Calculated properties

formula  symmetry  case  method  remark  result
Bi-IV  Cmce  -3% strain applied along the [010] axis  HSE06  doubtful  strain-induced change in total energy 3.763 meV/atom
W5TaNi2  P-4m2  -  LDA  -  density of electronic states g(E) within roughly 0.2 eV on either side of the Fermi level 1.171 states/eV per atom